- AlN, Li_{Al}-Sc_{Al} associate, charge 0, spin 1, about Cs symmetry, nucleus: Li with 4 N at 1.91 to 2.16 Å, part of the defect, 2.15 Å from the atom with the most spin: HSE local p-channel spin population (PAW-sphere projection) 0.008 electrons
- monoclinic HfO2 (P21/c), S on O's site next to Ti on Hf's site, charge +1, spin 1/2, on the O site with 3 Hf at a mean 2.08 Å, about C1 symmetry, nucleus: O with 3 Hf at 2.12 to 2.24 Å and 1 Ti at 2.45 Å, 2.72 Å from the atom with the most spin: HSE (remark: this charge is never the stable one) local p-channel spin population (PAW-sphere projection) 0.021 electrons
- anatase TiO₂ (I4₁/amd), Mn_{Ti}, charge -1, spin 2, about D2d symmetry, nucleus: O with 2 Ti at 1.85 to 1.92 Å and 1 Mn at 2.02 Å, 2.02 Å from the atom with the most spin, mean of 4 alike: HSE local p-channel spin population (PAW-sphere projection) 0.013 electrons
- monoclinic ZrO₂, Te_{O}, charge +1, spin 1/2, on the O site with 3 Zr at a mean 2.09 Å, about C1 symmetry, nucleus: O with 3 Zr at 2.05 to 2.31 Å, 2.64 Å from the atom with the most spin: HSE (remark: this charge is never the stable one) local p-channel spin population (PAW-sphere projection) 0.074 electrons
- rutile GeO₂, As_{Ge}-F_{O} associate, charge +1, spin 1/2, about Cs symmetry, nucleus: O with 2 Ge at 1.88 to 1.89 Å and 1 As at 1.93 Å, 1.93 Å from the atom with the most spin, mean of 2 alike: HSE (remark: this charge is never the stable one) local p-channel spin population (PAW-sphere projection) 0.076 electrons
- alpha-Al₂O₃ (R3̄c), Zn_{Al}-Hᵢ associate, charge +2, spin 1, about C1 symmetry, nucleus: O with 3 Al at 1.88 to 2.00 Å, 2.72 Å from the atom with the most spin: HSE local p-channel spin population (PAW-sphere projection) 0.626 electrons
- cubic Y₂O₃, Sb_{Y}, charge +1, spin 1/2, on the Y site with 6 O at a mean 2.28 Å, about C3 symmetry, nucleus: O with 1 Sb at 2.22 Å and 3 Y at 2.29 to 2.35 Å, 2.22 Å from the atom with the most spin, mean of 3 alike: HSE (remark: this charge is never the stable one) local p-channel spin population (PAW-sphere projection) 0.089 electrons
- monoclinic Ga₂O₃, N_{O}-Zn_{Ga} associate, charge +2, spin 1, on the Ga site with 4 O at a mean 1.84 Å and the O site with 3 Ga at a mean 1.91 Å, about C1 symmetry, nucleus: O with 3 Ga at 1.85 to 1.94 Å, 2.68 Å from the atom with the most spin: HSE (remark: the ground state is unsure) local p-channel spin population (PAW-sphere projection) 0.024 electrons
- h-BN (P63/mmc), Si on B's site, at the measured lattice, charge 0, spin 1/2, about C3v symmetry, nucleus: N with 2 B at 1.43 Å and 1 Si at 1.69 Å, 1.69 Å from the atom with the most spin, mean of 3 alike: HSE local p-channel spin population (PAW-sphere projection) 0.040 electrons
- α-quartz SiO₂ (P3₂21), Sn_{Si}-Sn_{Si} associate, charge -1, spin 1/2, about C1 symmetry, nucleus: O with 2 Sn at 1.97 to 2.03 Å, with the most spin: HSE (remark: a lower, rearranged state exists) local p-channel spin population (PAW-sphere projection) 0.303 electrons
- GaN, B_{Ga}-F_{N} associate, charge +1, spin 1/2, about C1 symmetry, nucleus: N with 4 Ga at 1.94 to 1.96 Å, 1.96 Å from the atom with the most spin: HSE (remark: this charge is never the stable one) local p-channel spin population (PAW-sphere projection) 0.027 electrons